formula & space group & case & theory & result \\
\hline
Sr2Cu & - & (110)-oriented film, t ≈ 8 Å, outermost Cu atoms replaced with Pd & EV93 & work function 2.30 eV \\
tetragonal TaW7 & P-4m2 & - & PET-MAD-S 1.6 (machine-learned potential) & enthalpy of formation 0.07 eV per atom \\